{"compound": "Mo3Rh2Cu3", "space_group": "R32", "method": "MACE-MPA-0 (machine-learned potential)", "formation energy [eV per atom]": 0.17}
{"compound": "Ta2Mn3Al", "space_group": "Cmmm", "method": "r2SCAN", "remark": "doubtful: the run may have ended in a false, metastable or unconverged electronic or spin state", "formation energy [eV per atom]": -0.11}